DFT results

crystal & symmetry & functional & remark & result \\
\hline
BiTiSbO6 & P312 & r²SCAN & - & rate of change of the band gap with pressure -19.7 meV/GPa; theoretical dE_g/d ln V 2.82 eV; theoretical rate of change of the minimum vertical gap with the natural logarithm of volume 2.82 eV; bulk modulus (K) 143 GPa \\
Ca2Cu2Sn & C2/c & r²SCAN & metallic, and in good metals electrons carry most of the heat & K/G 1.96; compressional wave velocity 4.37 km s⁻¹; transverse sound velocity 2.41 km s⁻¹; average speed of sound 2.69 km s⁻¹; Debye temperature TD 286 K; κL,min 0.65 W m-1 K-1 \\